DFT results

Ba2ErNpS6 [#14]; r2SCAN+rVV10 (remark: 4f levels left out); energy above hull 49 meV/atom; density 5.40 g/cm³; net moment without 4f moments 0.00 μB per formula unit; formation energy with spin-orbit coupling -2.154 eV/atom